crystal & symmetry & case & method & remark & largest local magnetic moment (spin contribution) [μ_B] \\
\hline
tetragonal Sr₂RuSnO₆ & No. 87 & uniaxially strained by +1% along [001] & r2SCAN & - & 1.156 \\
orthorhombic VNbO₄ & No. 51 & ferromagnetic order & r²SCAN+rVV10 & - & 1.617 \\
cubic Pb₂TiMnO₆ & No. 225 & - & HSE06 & not the ground state & 2.844 \\
cubic ScNiBi & No. 216 & at the lattice parameters of ScNiSb & PBE & - & 0.000 \\
orthorhombic Lu₂MnCrC₄ & No. 59 & - & PBE & - & 1.990 \\
orthorhombic SrCo₄InO₇ & No. 36 & - & r2SCAN & - & 2.790 \\
orthorhombic YMnGe & No. 62 & - & PBE & - & 3.240 \\
Sr2Fe2As3 & C2/m & - & PBE & - & 2.420 \\